Simulation summary

At the r2SCAN level, L10 CuNi (P4/mmm) shows a total magnetic moment per atom of 0.18 μ_B/atom. According to HSE06, Li3ScTa2Ir3Ga2As (Imm2) has a theoretical smallest valence-to-conduction band separation at the same k-point of 1.86 eV, a bandgap calculated with spin–orbit coupling (SOC) of 1.58 eV, a crystal density of 11.64 g/cc and an energy above the convex hull of competing phases of 95 meV per atom. Experiment gives GeSe (Pnma) a cohesive energy of 642 kJ/mol, or 3.33 eV per atom (heats of formation). Experiment gives GeSe (orthorhombic, Pnma) a density of 5.6 g/cm³ (298 K). According to r²SCAN+rVV10, orthorhombic germanium selenide (without spin polarization) has a crystal density of 5.32 g/cc and an atomization energy per atom of 3.59 eV/atom. At the r²SCAN+U level, the (001) MgO$_2$V surface (P4mm) shows a surface energy per unit area of 1.34 J/m². At the r²SCAN+rVV10 level, BiMg$_3$Sb$_5$ (R3m) shows an E$_{form}$ of -0.16 eV/atom. Experiment gives WS2 (P63/mmc) a smallest direct gap of 2.0 eV (300 K, A exciton transition energy, exciton binding not added) and a density of 7.75 g/cm³ (2H). At the HSE06+D3 level, WS$_2$ (tungsten disulfide) (P6$_3$/mmc) shows a theoretical smallest valence-to-conduction band separation at the same k-point of 2.40 eV, a crystal density of 8.19 g/cc and an energy above the convex hull of competing phases of -911 meV per atom. According to HSE06, BaS$_3$Sn (Pnma) has a theoretical smallest valence-to-conduction band separation at the same k-point of 1.95 eV. According to r2SCAN, the (110) surface of Na4ScAs (P4/nmm) has a surface energy per unit area of 0.34 J/m². According to r²SCAN+rVV10, AsO$_3$V (R$\bar{3}$) (remark: the magnetic order is undecided) has a total magnetic moment per atom of 0.00 μ_B/atom. According to HSE06+D3, K2BaBi2 (R-3m) has a theoretical E$_g$ of 0.00 eV. At the phonons alone in PBEsol, with the spins held in order, at 300 K level, Co$_2$Fe (P$\bar{3}$m1) shows a phonon-limited electrical resistivity at room temperature of 3.14 μΩ-cm and an electron mean free path due to electron-phonon scattering at room temperature of 48.7 nm. According to r²SCAN+U, SrCaCr(PO4)2 (P-1) has a rigidity modulus of 32 GPa and an E of 84 GPa. At the r2SCAN level, O$_6$Ru$_2$Ti (P2$_1$2$_1$2) shows an E$_{form}$ of -1.86 eV/atom. According to Boltzmann transport at a constant relaxation time (r²SCAN's bands fitted to HSE06's, with spin-orbit coupling), CsScTe$_2$ (R$\bar{3}$m) (temperature: 600, bands: hse06, doping: 21) has a p-type power factor maximised over carrier concentration at 600 K for a 10 fs scattering time of 9.8 μW/(cm K²), a peak thermoelectric power factor (PF) for holes along the most favourable axis at 600 K with a constant relaxation time of 10 fs of 14.4 μW/(cm K²) and a thermoelectric power factor (PF) anisotropy ratio, best/worst axis, with hole doping optimised for the best axis (T = 600 K) of 26.4. At the PBEsol level, CuMgSn (F$\bar{4}$3m) shows a bulk modulus K of 73 GPa. According to r2SCAN, BaInLiTe$_2$ (R3m) has a volume per atom of 37.3 Å³/atom.